DFT results

compound  space group  functional  static dielectric constant ε_0
trigonal MgRbSbCl6  P312, No. 149  GGA-PBEsol  8.6